Simulation summary

Task: estimate the r2SCAN with HSE06's shift result for non-crystalline Ge–Sb–Te (12 at.% Ge, 30 at.% Sb and 58 at.% Te) (remark: a learned potential made the glass; this method failed a lab check: Tauc gap, between like materials).
Answer: calculated Tauc bandgap E<sub>g</sub> 0.641 eV

Task: estimate the r2SCAN result for amorphous Si79Al21 oxynitride with 27% N (remark: a learned potential made the glass).
Answer: static relative permittivity ε<sub>r</sub> 5.60

Q: What does r2SCAN give for non-crystalline AlSiScO<sub>x</sub> (Al:Si:Sc = 45:41:14) (remark: a learned potential made the glass)?
A: The formation energy is -3.097 eV/atom.

Q: What does r2SCAN with HSE06's shift give for non-crystalline SnInGaZnO<sub>x</sub> (Sn:In:Ga:Zn = 44:29:14:13) (remark: a learned potential made the glass)?
A: The refractive index (633 nm) is 2.074.